First-principles data

Task: estimate the ωB97X-D3(BJ) result for gaseous MnEt(CO)4⁻ (doublet, rearranged, anion of: tetracarbonyl(ethyl)manganese).
Answer: shortest Mn–C distance 1.787 Å